First-principles data

We ran harmonic transition-state theory on r2SCAN+rVV10//rev-vdW-DF2 on the reaction Rh(EtCp)(cod)* → Rh(cyclo[C(CHCH3)CHCHCHCH])(cod)* + H* on Rh(111) precovered with 5.7 NH per nm² (1.57 nm² cell, cod: 1,5-cyclooctadiene) (remark: the same calculation in rev-vdW-DF2 missed its lab check on clean surfaces' barriers; the slab's lower magnetic state isn't used; may be too fast, as any rise to the separated fragments isn't counted) and found that its log10(k_f/s⁻¹) at 200 °C is 4.7, its log10(k_f/s⁻¹) at 300 °C is 6.2 and its log10(k_f/s⁻¹) at 400 °C is 7.2.